First-principles data

HSE06 on r2SCAN geometries gives tetragonal SnO₂ (P42/mnm) with 4.17% of the Sn atoms replaced by Zr (1.1×10²¹ cm⁻³) (neutral dopants in a periodic supercell, undoped r2SCAN lattice parameters, without SOC) (remark: not checked against measurements) an electron–dopant coupling strength (RMS matrix element × cell volume, Δk = 0.65 Å⁻¹, 1.50 eV from the CB edge) of 66 eV Å³.

HSE06 on r2SCAN geometries predicts that 3C-SiC (space group F-43m) doped with 1.5×10²¹ cm⁻³ P occupying 3.12% of the C sites (neutral dopants in a periodic supercell, undoped r2SCAN lattice parameters, without SOC) (remark: not checked against measurements) has an electron–dopant coupling strength (RMS matrix element × cell volume, Δk = 1.44 Å⁻¹, 0.00 eV from the CB edge) of 77 eV Å³.

TASK on r2SCAN geometries predicts that heavily lead-doped silicon (Fd-3m, 3.12% of sites substituted, 1.5×10²¹ cm⁻³) (neutral dopants in a periodic supercell, undoped r2SCAN lattice parameters, without SOC) (remark: not checked against measurements) has an electron–dopant coupling strength (RMS matrix element × cell volume, Δk = 1.15 Å⁻¹, 0.13 eV from the CB edge) of 39 eV Å³.

HSE06 on r2SCAN geometries gives Si (Fd-3m) with Bi on 3.12% of the Si sites (1.5×10²¹ cm⁻³) (periodic array of neutral dopants, at the undoped r2SCAN lattice, no spin-orbit coupling) (remark: not checked against measurements) an electron–dopant coupling strength (RMS matrix element × cell volume, Δk = 1.15 Å⁻¹, 0.13 eV from the CB edge) of 62 eV Å³.

LAK on r2SCAN geometries predicts that InGaZnO4 (R3m) with Al on 11.1% of the Ga sites (1.4×10²¹ cm⁻³) (crystal with Ga and Zn in separate layers, periodic array of neutral dopants, at the undoped r2SCAN lattice, no spin-orbit coupling) (remark: not checked against measurements) has an electron–dopant coupling strength (RMS matrix element × cell volume, Δk = 0.73 Å⁻¹, 1.51 eV from the CB edge) of 34 eV Å³.

r2SCAN gives Ge:Si (Fd-3m, [Si] = 3.4×10²⁰ cm⁻³, 0.781% of Ge sites) (periodic dopants in charge state q = 0, undoped lattice parameters from r2SCAN, w/o SOC, CB edge taken as E_c(L)) (remark: not checked against measurements) an electron–dopant coupling strength (RMS matrix element × cell volume, Δk = 0.96 Å⁻¹, 0.02 eV from the CB edge) of 15 eV Å³.

HSE06 on r2SCAN geometries predicts that Lu-doped β-Ga₂O₃ (C2/m, 8.33% of Ga sites substituted, 3.2×10²¹ cm⁻³) (periodic neutral impurity centers, 6 O in the first coordination shell, pristine r2SCAN lattice vectors, non-SOC calculation) (remark: not checked against measurements) has an electron–dopant coupling strength (RMS matrix element × cell volume, Δk = 0.87 Å⁻¹, 1.74 eV from the CB edge) of 24 eV Å³.

LAK on r2SCAN geometries predicts that crystalline InGaZnO₄ (R3m) containing 7.7×10²⁰ cm⁻³ of substitutional Hf on 6.25% of the In positions (crystal with Ga and Zn in separate layers, periodic array of neutral dopants, at the undoped r2SCAN lattice, site symmetry 3m, no spin-orbit coupling) (remark: not checked against measurements; another form is close in energy, and other methods may prefer it) has an electron–dopant coupling strength (RMS matrix element × cell volume, Δk = 0.60 Å⁻¹, 1.09 eV from the CB edge) of 37 eV Å³.

LAK on r2SCAN geometries predicts that heavily bismuth-doped SiGe (F-43m, 1.5×10²¹ dopant atoms/cm³ on 6.25% of the germanium sites) (neutral dopants arranged periodically in an ordered alloy, fixed undoped r2SCAN cell, without spin-orbit interaction) (remark: not checked against measurements) has an electron–dopant coupling strength (RMS matrix element × cell volume, Δk = 1.13 Å⁻¹, 0.07 eV from the CB edge) of 120 eV Å³.

LAK on r2SCAN geometries predicts that SiGe (F-43m) with P on 1.56% of the Ge sites (3.7×10²⁰ cm⁻³) (ordered alloy, periodic array of neutral dopants, at the undoped r2SCAN lattice, no spin-orbit coupling) (remark: not checked against measurements) has an electron–dopant coupling strength (RMS matrix element × cell volume, Δk = 0.57 Å⁻¹, 0.04 eV from the CB edge) of 9 eV Å³.

HSE06 on r2SCAN geometries predicts that heavily gallium-doped InAs (F-43m, 1.1×10²¹ dopant atoms/cm³ on 6.25% of the indium sites) (ordered doping with neutral centers, lattice parameters constrained to undoped r2SCAN+rVV10 values, excluding spin-orbit coupling) (remark: not checked against measurements) has an electron–dopant coupling strength (RMS matrix element × cell volume, Δk = 1.03 Å⁻¹, 1.19 eV from the CB edge) of 29 eV Å³.

HSE06 on r2SCAN geometries gives 4H-SiC (P63mc) with Sb on 2.78% of the Si sites (1.3×10²¹ cm⁻³) (periodic array of neutral dopants, site beside 4 C (quasi-cubic), at the undoped r2SCAN lattice, site symmetry 3m, no spin-orbit coupling) (remark: not checked against measurements; another form is close in energy, and other methods may prefer it) an electron–dopant coupling strength (RMS matrix element × cell volume, Δk = 0.79 Å⁻¹, 0.40 eV from the CB edge) of 9 eV Å³.

TASK on r2SCAN geometries gives Ge:Bi (Fd-3m, [Bi] = 2.0×10²⁰ cm⁻³, 0.463% of Ge sites) (periodic dopants in charge state q = 0, undoped lattice parameters from r2SCAN, w/o SOC, CB edge taken as E_c(L)) (remark: not checked against measurements) an electron–dopant coupling strength (RMS matrix element × cell volume, Δk = 1.11 Å⁻¹, 0.03 eV from the CB edge) of 120 eV Å³.

r2SCAN predicts that InGaZnO₄:Se (R3m, 2.78% substitution on the O site, [Se] = 1.4×10²¹ cm⁻³) (crystal with Ga and Zn in separate layers, periodic array of neutral dopants, site beside 1 Ga and 3 Zn, at the undoped r2SCAN lattice, site symmetry m, no spin-orbit coupling) (remark: not checked against measurements; another form is close in energy, and other methods may prefer it) has an electron–dopant coupling strength (RMS matrix element × cell volume, Δk = 0.73 Å⁻¹, 1.51 eV from the CB edge) of 15 eV Å³.

r2SCAN predicts that F-43m SiGe containing 3.7×10²⁰ cm⁻³ of P_Si defects (1.56% of Si sites) (neutral dopants arranged periodically in an ordered alloy, fixed undoped r2SCAN cell, without spin-orbit interaction) (remark: not checked against measurements) has an electron–dopant coupling strength (RMS matrix element × cell volume, Δk = 0.57 Å⁻¹, 0.04 eV from the CB edge) of 9 eV Å³.

r2SCAN gives La-doped β-Ga₂O₃ (C2/m, 8.33% of Ga sites substituted, 3.2×10²¹ cm⁻³) (periodic neutral impurity centers, 6 O in the first coordination shell, pristine r2SCAN lattice vectors, non-SOC calculation) (remark: not checked against measurements) an electron–dopant coupling strength (RMS matrix element × cell volume, Δk = 0.87 Å⁻¹, 1.74 eV from the CB edge) of 36 eV Å³.

LAK on r2SCAN geometries gives S-doped β-Ga₂O₃ (C2/m, 5.56% of O sites substituted, 3.2×10²¹ cm⁻³) (periodic array of neutral dopants, site beside 3 Ga (1 of them tetrahedral), at the undoped r2SCAN lattice, no spin-orbit coupling) (remark: not checked against measurements) an electron–dopant coupling strength (RMS matrix element × cell volume, Δk = 0.87 Å⁻¹, 1.74 eV from the CB edge) of 17 eV Å³.

HSE06 on r2SCAN geometries predicts that InGaZnO4 (R3m) with Ge on 11.1% of the In sites (1.4×10²¹ cm⁻³) (crystal with Ga and Zn in separate layers, periodic array of neutral dopants, at the undoped r2SCAN lattice, no spin-orbit coupling) (remark: not checked against measurements) has an electron–dopant coupling strength (RMS matrix element × cell volume, Δk = 0.73 Å⁻¹, 1.51 eV from the CB edge) of 15 eV Å³.

LAK on r2SCAN geometries predicts that bulk ZnO (P63mc) in which lutetium occupies 6.25% of the zinc positions (impurity density 2.6×10²¹ cm⁻³) (neutral dopants in a periodic supercell, undoped r2SCAN lattice parameters, without SOC) (remark: not checked against measurements) has an electron–dopant coupling strength (RMS matrix element × cell volume, Δk = 0.60 Å⁻¹, 1.05 eV from the CB edge) of 22 eV Å³.

TASK on r2SCAN geometries gives Ge-doped 4H-SiC (P6₃mc, 1.3×10²¹ cm⁻³, 2.78% of Si sites substituted) (periodic supercell, dopant charge state q = 0, h site next to 4 C, undoped r2SCAN cell parameters, site point group 3m, SOC not included) (remark: not checked against measurements; another form is close in energy, and other methods may prefer it) an electron–dopant coupling strength (RMS matrix element × cell volume, Δk = 0.79 Å⁻¹, 0.40 eV from the CB edge) of 6 eV Å³.

TASK on r2SCAN geometries predicts that 3C-SiC (space group F-43m) doped with 3.0×10²¹ cm⁻³ Sb occupying 6.25% of the C sites (neutral dopants in a periodic supercell, undoped r2SCAN lattice parameters, without SOC) (remark: not checked against measurements) has an electron–dopant coupling strength (RMS matrix element × cell volume, Δk = 1.44 Å⁻¹, 0.00 eV from the CB edge) of 150 eV Å³.

r2SCAN predicts that β-Ga2O3 (C2/m) with Tl on 8.33% of the Ga sites (3.2×10²¹ cm⁻³) (periodic array of neutral dopants, site beside 6 O, at the undoped r2SCAN lattice, site symmetry m, no spin-orbit coupling) (remark: not checked against measurements) has an electron–dopant coupling strength (RMS matrix element × cell volume, Δk = 0.87 Å⁻¹, 1.74 eV from the CB edge) of 120 eV Å³.

r2SCAN gives crystalline InGaZnO₄ (R3m) containing 7.7×10²⁰ cm⁻³ of substitutional Tl on 6.25% of the In positions (layered Ga/Zn ordering, periodically repeated neutral impurities, r2SCAN lattice of the pure host crystal, spin-orbit coupling not included) (remark: not checked against measurements) an electron–dopant coupling strength (RMS matrix element × cell volume, Δk = 0.60 Å⁻¹, 1.09 eV from the CB edge) of 130 eV Å³.

HSE06 on r2SCAN geometries gives SnO2 (P42/mnm) with F on 3.12% of the O sites (1.7×10²¹ cm⁻³) (periodic array of neutral dopants, at the undoped r2SCAN lattice, no spin-orbit coupling) (remark: not checked against measurements) an electron–dopant coupling strength (RMS matrix element × cell volume, Δk = 0.82 Å⁻¹, 1.90 eV from the CB edge) of 36 eV Å³.